DFT results

When the reaction Si-CH3 + HBr → Si-Br + CH4 of one molecule with one Si-CH3 bond in amorphous SiCN:H with a hydrogen content of 39 at.% (simulation cell Si$_{36}$N$_{22}$C$_{28}$H$_{54}$) (one bond chosen for a low TS, 1.88 Å long, coordination 1 N + 3 C at the attacked Si and 3 H + 1 Si at the leaving C, angles to the bond at that C 106°, 112°, 116°) is calculated with r2SCAN+rVV10 (remark: this method missed its lab check on reaction energies; the glass is a bond-switching model), the change in Gibbs free energy for reaction plus byproduct release to the gas at 1 bar per gaseous species and 25 °C is -1.02 eV, the change in Gibbs free energy for reaction plus byproduct release to the gas at 1 bar per gaseous species and 400 °C is -0.99 eV and the change in Gibbs free energy for reaction plus byproduct release to the gas at 1 bar per gaseous species and 900 °C is -0.92 eV.